Computed values

1. gaseous MgCp2(NH3), name: amminebis(cyclopentadienyl)magnesium: r²SCAN-D4//ωB97X-D3(BJ) (remark: not checked against measurements) vertical ionization energy 7.03 eV, adiabatic ionization energy 6.88 eV
2. amorphous HfO2 with 6.7 OH per nm², then with OH replaced by Cl at 3.3 per nm², recoil ejection of Hf from the surface, kick along the outward normal to the Hf atom, which has 5 Hf-O and 2 Hf-Cl bonds to the surface and lies 3.39 Å below the highest atom, 1.19 nm² cell at 0 K, one trajectory after a recoil of 15.57 eV: r²SCAN molecular dynamics (remark: may be off, as the trajectory didn't conserve energy well; a learned potential made the glass) angle of its flight from the normal (as the HfCl2(OH)2 comes clear) 9 degrees, kinetic energy of its lateral motion (as the HfCl2(OH)2 comes clear) 0.03 eV, kinetic energy of its rotation and vibration (as the HfCl2(OH)2 comes clear) 2.49 eV, kinetic energy of the slab (as the HfCl2(OH)2 comes clear) 2.54 eV, largest displacement in the slab (as the HfCl2(OH)2 comes clear) 1.58 Å